When Ga-site Si near the a-Al₂O₃/a-InGaZnO₄ interface (0.3 Å into the amorphous InGaZnO4 from interface 2, at a site bonded to 5 O) is calculated with HISS (remark: one site in one model; involves a charge at which the stack's own anions bond to each other; not converged with the cell's size; an unsure charge correction; the same calculation in HSE06 missed its lab check), the effective U for charge state +2 is -0.77 eV.
We ran HSE06 on an O vacancy near the interface of HfO2/SiO2 on Si0.75Ge0.25(001) strained to Si (1.3 Å into the amorphous SiO2 from interface 1, the upper (001) face of Si0.75Ge0.25 against SiO2, at a site bonded to 2 Si) (remark: one site in one model; not converged with the cell's size; this method missed its lab check) and found that its effective U for charge state +1 is -1.36 eV.
We ran HSE06 on Ga vacancy near the pseudomorphic Al₀.₂₅Ga₀.₇₅N/GaN(0001) interface (6.1 Å into the Al0.25Ga0.75N from interface 2, the N face, (000-1), of GaN against Al0.25Ga0.75N, at a site bonded to 4 N) (remark: one site in one model; the defect moves or rebonds away from this site; includes a wider rearrangement of the stack; not converged with the cell's size; this method missed its lab check) and found that its effective U for charge state +3 is 0.99 eV.
When near-interface La_Si in the Si₄O₅N₂/Si(001) system (1.5 Å into the amorphous Si4O5N2 from interface 2, at a site bonded to 1 N + 3 O) is calculated with r²SCAN (remark: one site in one model; the same calculation in HSE06 missed its lab check), the effective U for charge state 0 is 0.67 eV.
When hydrogen interstitial close to the amorphous Al₂O₃/amorphous Si₃N₄ interface (4.6 Å into the amorphous Al2O3 from interface 1, bonded to 1 O at charge +1, bonded to 1 Al at charge -1) is calculated with r²SCAN (remark: one site in one model; the H stays a proton, with its electrons on the stack's own atoms; its depth differs with its charge; the same calculation in HSE06 missed its lab check), the effective U for charge state 0 is -2.86 eV.
When near-interfacial V_O in an amorphous La₂O₃/HfO₂ bilayer, both layers amorphous (1.2 Å into the amorphous La2O3 from interface 1, at a site bonded to 1 Hf + 3 La) is calculated with TASK (remark: one site in one model; includes a wider rearrangement of the stack; not converged with the cell's size; a lower structure may be missing; the same calculation in HSE06 missed its lab check), the effective U for charge state +1 is 0.81 eV.
We ran r²SCAN on oxygen interstitial close to the amorphous HfO₂/amorphous In₂O₃ interface (6.8 Å into the amorphous In2O3 from interface 1, bonded to 1 In + 2 O at charge +2, bonded to 4 In at charge -2) (remark: one site in one model; includes a wider rearrangement of the stack; the defect moves or rebonds away from this site; not converged with the cell's size; its depth differs with its charge; the same calculation in HSE06 missed its lab check) and found that its effective U for charge state 0 is 1.38 eV and its effective U for charge state -1 is -1.02 eV.
When Hf-site Zn near the a-HfO₂/a-In₃GaZn₂O₈ interface (1.7 Å into the amorphous HfO2 from interface 2, at a site bonded to 6 O) is calculated with r²SCAN (remark: one site in one model; involves a charge at which the stack's own anions bond to each other; not converged with the cell's size; the same calculation in HSE06 missed its lab check), the effective U for charge state -1 is -0.33 eV.
When interstitial H near the Al₂O₃/In-terminated InP(001) interface (0.3 Å into the InP from interface 2, the lower cation-terminated (001) face of InP against Al2O3, bonded to 1 O at charge +1, bonded to 1 O at charge -1) is calculated with TASK (remark: one site in one model; includes a wider rearrangement of the stack; the H stays a proton, with its electrons on the stack's own atoms; not converged with the cell's size; the same calculation in HSE06 missed its lab check), the effective U for charge state 0 is 0.24 eV.
When the molecular O₂ interstitial defect in amorphous GaZnO (Ga/Zn = 2/1) (mean over sites beside voids) is calculated with r²SCAN (remark: a learned potential made the glass; not checked against measurements, and a related check on crystals missed), the effective electron correlation energy (U) is 0.08 eV.
We ran HSE06 on interstitial hydrogen near the interface between GeO₂ and Ge(111) (2.2 Å into the amorphous GeO2 from interface 1, bonded to 1 O at charge +1, bonded to 1 O at charge -1) (remark: one site in one model; the H stays a proton, with its electrons on the stack's own atoms; this method missed its lab check) and found that its effective U for charge state 0 is -0.28 eV.
When hydrogen interstitial close to the amorphous HfO₂/amorphous SiO₂ interface (1.8 Å into the amorphous HfO2 from interface 1, bonded to 1 O at charge +1, bonded to 2 Hf at charge -1) is calculated with HISS (remark: one site in one model; the H stays a proton, with its electrons on the stack's own atoms; not converged with the cell's size; its depth differs with its charge; the same calculation in HSE06 missed its lab check), the effective U for charge state 0 is -2.01 eV.